Calculated properties

According to r2SCAN+rVV10, a surface Si atom (bonded to 3 Si, and to In of the adsorbate; 0.3 Å below the adsorbate-free surface's top heavy atom; one of 2 alike) beside reacted InMe3 (split into CH3In (on Si) and 2 × CH3 (on Si)) on p(2×2) asymmetric-dimer reconstruction of clean Si(100) (adsorbed at a surface density of 0.85 × 10¹⁴ per cm²) (remark: other products may be lower) has a Si-Si bond length (min) of 2.37 Å, a longest Si–Si bond length of 2.41 Å and a surface–adsorbate Si–In bond length of 2.65 Å.

At the rev-vdW-DF2 level, a single Co atom adsorbed on suspended single-layer black phosphorus (remark: the same atoms are lower as another defect; not checked against measurements) shows a neutral formation energy referenced to hcp Co of 1.48 eV.

According to scalar-relativistic MP2, a pair of neutral Be and Rh atoms in vacuum (lowest state found, head-on (180° c.m. scattering), c.m. energies) (remark: not checked against measurements) has a r_min at 1000 eV of 0.3558 Å and a r_min at 3000 eV of 0.2181 Å.

At the r2SCAN on r2SCAN+rVV10 geometries level, a C atom (bonded to 3 H and O; one of 4 alike) of gaseous tetramethoxotin (Sn(OMe)4) (isolated gas-phase molecule) shows a Bader effective charge of carbon in the ground state of 0.47 e and a Bader atomic charge q(C) in the core-hole final state, hole charge counted of -0.57 e.

According to transition-state theory on optB88-vdW//r2SCAN+rVV10, RuO4 adsorbed on a full inhibitor layer of trichloro(propyl)silane (bound by Si(nPr)Cl3 → SiC3H7Cl2* + Cl*; 1.7 per nm²) on bare TiN(100) surface (supercell area 1.78 nm², p_gas = 10 Pa) (remark: not checked against measurements; its electronic state is in doubt; with estimated vibrations) has a log10 θeq of the intact molecule at 250 °C, neglecting reactions of 0.0.

At the DFT-r2SCAN level, polar orthorhombic (Pca21) HfO2 with Al on 6.25% of the cation sites and compensating vacancies on 1.56% of the O sites (clamped to the polar phase's (001) plane at 0% biaxial strain, in its own lowest orientation, one quasi-random Hf30Al2O63 cell) (remark: not checked against measurements) shows a smallest of the three pseudocubic lattice parameters of 5.010 Å, an intermediate pseudocubic lattice constant of 5.047 Å and a maximum pseudocubic lattice parameter of 5.244 Å.

According to rev-vdW-DF2 on r2SCAN+rVV10 geometries, one cobalt atom on an unsupported, defect-free monolayer of 1H-MoTe₂ (remark: not checked against measurements) has an energy barrier for passing through the monolayer from its lowest-energy site of 2.24 eV.

At the PBE0-D3(BJ)//ωB97X-D3(BJ) level, electron ionization of gaseous TaF with loss of a neutral fluorine atom to leave Ta⁺ + 2e⁻ (remark: not checked against measurements; an atom's spin-orbit lowering may be too small) shows a thermochemical onset at 0 K of 13.27 eV.

At the r2SCAN-D4//ωB97X-D3(BJ) level, the gas-phase dissociative ionization e⁻ + SnCl4(NCMe) → SnCl4 + MeCN⁺ + 2 e⁻ (NCMe: acetonitrile) (remark: not checked against measurements) shows a thermochemical onset at 0 K of 11.98 eV.

According to G0W0 from r2SCAN + r2SCAN relaxation energies, a vanadium atom occupying a Mg lattice site in rock-salt magnesia (remark: less sure for a partly filled d or f shell; an unsure finite-size correction; the host's gap may be too narrow; a doubtful quasiparticle; not converged with the cell's size; not checked against measurements) has a (+3/+2) charge transition level above the VBM of 1.36 eV.

According to RPBE//rev-vdW-DF2, the splitting of adsorbed H₂ into 2 hydrogen adatoms on the (101̄5) surface of ruthenium precovered with 2.4 ethylcyclopentadienyl ligands per square nanometer (simulation cell of 1.69 nm² in the surface plane) (remark: not checked against measurements; it may split as it lands) has an energy of reaction with all species adsorbed separately of -0.54 eV.

According to r2SCAN+rVV10, a 4-atom Ag cluster on Al(111) (lowest form found, unreacted with the surface) (remark: this method missed its lab check) has a −E_form per atom of the adsorbed cluster, relative to isolated adatoms (positive = stable) of 0.31 eV, a reaction energy for cluster(N) → cluster(N−1) + isolated adatom, all adsorbed of 0.43 eV, an energy per atom above the bulk-metal reference of 0.47 eV, an energy released per atom on forming the adsorbed cluster from free gas-phase atoms (positive if exothermic) of 2.70 eV and a dissociation energy into adsorbed 2-atom and 2-atom clusters of 0.60 eV.

At the PBE0-D3(BJ)//ωB97X-D3(BJ) level, gaseous ZrCl4 (name: zirconium tetrachloride) shows a vertical ionization energy of 11.48 eV.

At the r2SCAN+rVV10 level, magnesium- and titanium-codoped wurtzite Al₀.₆₇Sc₀.₃₃N, with 4.17% and 4.17% of cation sites occupied, respectively (stress-free, Al₂₈Sc₁₆Ti₂Mg₂N₄₈ SQS supercell, one configuration) shows a longitudinal bulk acoustic wave velocity along the c axis, open circuit of 8.53 km/s.

At the transition-state theory on ωB97M-V//r2SCAN+rVV10 level, the reaction SiH3* + H* → SiH2* + H2(g) (elimination from an adsorbed fragment; the group's H leaves with the other site's H, and its Si atom bonds to that site) at an atom of a step's edge and the lower terrace's nearest (C-SiH3 and Si-H) on stepped 4H-SiC(0001) surface with bilayer steps, H-terminated except at the reaction site (2.62 nm² slab cell) (remark: not checked against measurements; a lower path may exist) shows a log10 kIS→TS (k in s⁻¹, IS = start of the path) at 1100 °C of 1.3, a log10 kIS→TS (k in s⁻¹, IS = start of the path) at 1350 °C of 3.1 and a log10 kIS→TS (k in s⁻¹, IS = start of the path) at 1600 °C of 4.4.

At the r2SCAN+rVV10 level, a 2-atom Ru cluster on bare TiC(100) (lowest flat-lying form) shows a shortest intracluster Ru–Ru distance of 2.60 Å, a shortest adsorbate–C(surface) distance of 1.96 Å, a net atomic charge summed over the cluster, Bader method of 0.14 e, a μ_spin(cluster), Hirshfeld of 0.1 μ_B and an adhesion energy relative to the free cluster frozen in its supported geometry (positive = bound) of 7.24 eV.

At the ωB97M-V/SMD//B3LYP-D4 level, the first transition state in the aqueous cleavage of the Si-O bond of Si(OSiH3)2(CH3)-OSiH3 (a cluster model of a low-k organosilicate) by acid hydrolysis with H3O⁺ (3 further explicit waters, etchant at 1 mol/L, associative path; at this point: Si-O forms and H transfer) shows a WBI of the Si–O bond to the leaving group of 0.46, an IAO partial charge of the central Si of 1.77 e, a charge of the departing O atom in the intrinsic atomic orbital basis of -0.89 e and a Wiberg bond order of the Si–O bond being formed of 0.31.

According to DFT-HSE06, a C atom occupying a N lattice site adjacent to an O atom occupying a N lattice site in wurtzite aluminum nitride (P6₃mc) (lowest-energy configuration for each charge state) (remark: its two charges lie on unlike sites or axes; it may have changed its form; not checked against measurements) has a Fermi level above EV at which the stable charge state changes between +1 and 0, with -2% biaxial strain in the (001) plane of 1.309 eV.

According to r2SCAN+rVV10//rev-vdW-DF2, Ta(CH₃)₂(NH₃)Cl₂* decomposition to Ta(CH₃)(NH₃)Cl₂* and CH₃* over the N-terminated (101̄1) facet of epsilon-TaN (remark: the same calculation in rev-vdW-DF2 missed its lab check) has an activation energy from the adsorbed reactant of 0.56 eV.

According to rev-vdW-DF2//r2SCAN+rVV10, HfCl4 adsorbed on a full inhibitor layer of iodoethane (bound by EtI → C2H5* + I*; 2.7 per nm²) on clean Cu(111) surface (lateral cell area: 1.48 nm²) (remark: not checked against measurements; the inhibitors move aside, over an unknown barrier) has an adsorption energy of the intact molecule, negative when bound of -0.33 eV.

At the r2SCAN+rVV10 level, Ru grown pseudomorphically on Ag(111) shows an equibiaxial mismatch strain εxx = εyy relative to the film's own hcp (0001) (tensile > 0) of 6.9 %.

According to r2SCAN+rVV10, Zn/O co-substituted wurtzite Al₀.₇₅Sc₀.₂₅N (4.17% of cation sites Zn, 4.17% of anion sites O) (unstressed single-domain crystal, disorder represented by a single Al₃₄Sc₁₂Zn₂N₄₆O₂ quasirandom cell) (remark: not checked against measurements) has an e33 of 2.25 C/m2, an e31 of -0.71 C/m2, an e15 of -0.29 C/m2 and an effective e31 of a clamped film of -1.88 C/m2.

According to optB86b-vdW, bilayer HfS₂ in the antiparallel AbC CbA configuration (under 8 GPa of vertical compressive stress, atomic planes lettered upward, capitals mark anions) (remark: not checked against measurements; sensitive to the choice of valence shells) has an enthalpy relative to the AbC AcB stacking configuration of 302.22 meV per unit cell and an interlayer distance between facing atomic planes of 2.922 Å.

According to DD-PBE0 on r2SCAN geometries, one excess Co atom in hydrogenated a-SiCN at 39 at.% H (charge q = +2, EF − E_VBM = Eg/2, mean of the per-cell minimum-energy sites) (remark: not checked against measurements; the glass is a bond-switching model; the glass settled further in some cells; this method may prefer other sites) has an insertion energy relative to an isolated Co atom of -0.18 eV.